Computed values

r2SCAN+rVV10 run on α-cristobalite SiO2(101) with 4.9 single silanols per nm², band of the rock of CH3 bonded to Si (mixed with the antisymmetric Si-C stretch of CH3 bonded to Si; the 3rd highest in wavenumber of 3 such; 2 modes per cell) at the reacting site before the step O-SiMe3* + Sn(NMe2)4 → O-Sn(NMe2)3* + SiMe3(NMe2) (earlier: SiMe3(NMe2) binds at O-H and loses NMe2 as HNMe2), 1.6 nm² cell (remark: such values missed their lab check in r2SCAN+rVV10) finished: harmonic wavenumber of the band's lowest mode = 665 cm-1, harmonic wavenumber of the band's highest mode = 694 cm-1
r2SCAN+rVV10 run on clean Al(111) surface, band of the umbrella of CH3 bonded to N (2 modes per cell) at the reacting site after the step SiMe3(NMe2) → SiMe3* + NMe2*, lateral cell size 1.1 nm² (remark: such values missed their lab check in r2SCAN+rVV10; the product may have lower forms) finished: harmonic wavenumber of the band's lowest mode = 1415 cm-1, harmonic wavenumber of the band's highest mode = 1441 cm-1
r2SCAN+rVV10 run on Ru(0001), with a quarter layer of O in hcp hollows (2×2), band of the symmetric Ru-O stretch of O bonded to three Ru (4 modes per cell), lateral cell size 1.0 nm² (remark: such values missed their lab check in r2SCAN+rVV10) finished: harmonic wavenumber of the band's lowest mode = 520 cm-1, harmonic wavenumber of the band's highest mode = 539 cm-1